Relaxed structures from a DFT study of an SnS-type monolayer of PbS

They can include metastable forms, forms that only their symmetry keeps from distorting, and reference structures, such as a clean host or a free molecule. Many lattices were held, and may come from another functional.

A free-standing sheet (2 Pb and 2 S atoms), relaxed in r2SCAN+rVV10:
4
Lattice="4.1958 0 0 0 4.196 0 0 0 17" pbc="T T F"
Pb 2.289 2.098 7.06
S 0.191 0 7.28
S 2.289 2.098 9.72
Pb 0.191 0 9.94

A free-standing sheet (2 Pb and 2 S atoms), relaxed in r2SCAN+rVV10 with the lattice free:
4
Lattice="4.1955 0.0001 0 0.0001 4.1955 0 0 0 17" pbc="T T F"
Pb 2.288 2.098 7.059
S 0.191 0 7.28
S 2.289 2.098 9.72
Pb 0.191 0 9.941

A free-standing sheet (2 Pb and 2 S atoms), relaxed in r2SCAN:
4
Lattice="4.2159 0 0 0 4.2167 0 0 0 17" pbc="T T F"
Pb 2.3 2.108 7.067
S 0.192 0 7.272
S 2.3 2.108 9.728
Pb 0.191 0 9.933

A free-standing sheet (2 Pb and 2 S atoms), relaxed in r2SCAN with the lattice free:
4
Lattice="4.2161 0 0 0 4.2161 0 0 0 17" pbc="T T F"
Pb 2.301 2.109 7.067
S 0.19 4.215 7.272
S 2.298 2.107 9.728
Pb 0.193 0.001 9.933

A free-standing sheet (2 Pb and 2 S atoms), relaxed in PBEsol:
4
Lattice="4.1671 0 0 0 4.1672 0 0 0 17" pbc="T T F"
Pb 2.273 2.084 7.096
S 0.19 0 7.24
S 2.273 2.084 9.76
Pb 0.19 0 9.904

A free-standing sheet (2 Pb and 2 S atoms), relaxed in PBEsol with the lattice free:
4
Lattice="4.1671 0 0 0 4.1671 0 0 0 17" pbc="T T F"
Pb 2.273 2.084 7.096
S 0.189 0 7.24
S 2.273 2.084 9.76
Pb 0.189 0 9.904

A free-standing sheet (2 Pb and 2 S atoms), relaxed in LDA:
4
Lattice="4.125 0 0 0 4.1241 0 0 0 17" pbc="T T F"
Pb 2.25 2.062 7.088
S 0.188 0 7.265
S 2.25 2.062 9.735
Pb 0.188 0 9.912

A free-standing sheet (2 Pb and 2 S atoms), relaxed in LDA with the lattice free:
4
Lattice="4.1248 0 0 0 4.1248 0 0 0 17" pbc="T T F"
Pb 2.25 2.062 7.088
S 0.188 0 7.264
S 2.25 2.063 9.736
Pb 0.187 0 9.912
